With DFT-r2SCAN, we obtain for a sheet of S$_4$Se$_2$Sn$_3$ an ionization energy of 6.83 eV.
Calculations on the (110) surface of HfSiO4 (I41/amd) (9.3 Å film) with r²SCAN+D3(BJ)-ATM yield an electron affinity of 3.14 eV.
With DFT-PBEsol, we obtain for a neutral gold-on-copper antisite defect (Au$_{Cu}$) in auricupride (AuCu$_3$) (32-atom supercell) a mean radial displacement of the defect's first coordination shell (positive outward) of 0.053 Å and a max. displacement of host atoms of 0.077 Å.
Calculations on carbon substituting for nitrogen (C$_{N}$) (site 4 of 4) in ordered W$_{0.5}$Mo$_{0.5}$N (P3m1) (site fraction 1/16) with DFT (LDA) yield a N(E) within ~0.4 eV of E$_F$ of 0.348 states/eV per atom.